Computed values

| crystal | symmetry | method | result | experiment |
|---|---|---|---|---|
| Nb2Cr2C3 | C2/m | DFT-r2SCAN | crystallographic density D_x 7.08 g/cc; formation energy with respect to competing phases 5 meV per atom; DOS at E_F 0.36 per eV per atom | - |
| Ti3P | P42/n | DFT-r2SCAN | crystallographic density D_x 4.72 g/cc; formation energy with respect to competing phases -53 meV per atom; cohesive energy per atom 5.29 eV per atom; DOS at E_F 0.61 per eV per atom | density = 4.624 g/cm³ (X-ray) |
| Cs2Li2GeO4 | P-1 | DFT-r2SCAN | crystallographic density D_x 4.59 g/cc; formation energy with respect to competing phases -23 meV per atom; cohesive energy per atom 4.17 eV per atom | - |
| LaCoN3 | P4bm | DFT-r2SCAN | crystallographic density D_x 6.74 g/cc; formation energy with respect to competing phases 497 meV per atom; cohesive energy per atom 4.75 eV per atom; DOS at E_F 0.35 per eV per atom | - |
| Zr2Se2S | Fddd | r²SCAN+rVV10 | crystallographic density D_x 5.65 g/cc; formation energy with respect to competing phases 20 meV per atom; cohesive energy per atom 5.77 eV per atom; DOS at E_F 0.49 per eV per atom | - |
| HfSiAs | P4/nmm | r²SCAN+rVV10 | crystallographic density D_x 8.89 g/cc; formation energy with respect to competing phases 5 meV per atom; cohesive energy per atom 5.63 eV per atom; DOS at E_F 0.30 per eV per atom | - |
| MgCoNi | Cmcm | DFT-r2SCAN | crystallographic density D_x 6.01 g/cc; formation energy with respect to competing phases 33 meV per atom; cohesive energy per atom 3.75 eV per atom; DOS at E_F 0.55 per eV per atom | - |
| ordered ZrSn0.5Ge1.5 | Pmma | DFT-r2SCAN | crystallographic density D_x 7.41 g/cc; formation energy with respect to competing phases 45 meV per atom; cohesive energy per atom 4.94 eV per atom; DOS at E_F 0.27 per eV per atom | - |